First-principles data

Compound & System & Method & Remark & Average magnesium Born charge along a [e] & Mean Born charge of magnesium in the b direction [e] & Average dynamical effective charge of magnesium in the c direction [e] & Average zinc Born charge along a [e] & Mean Born charge of zinc in the b direction [e] & Average dynamical effective charge of zinc in the c direction [e] \\
\hline
rocksalt MgO/ZnO (110) superlattice & 2 and 2 cation planes in turn, stress-free, space group Pmmn, pseudocubic axes a ≤ b & PBEsol on r2SCAN+rVV10 geometries & not checked against measurements & 2.12 & 2.12 & 1.98 & 2.20 & 2.20 & 2.37 \\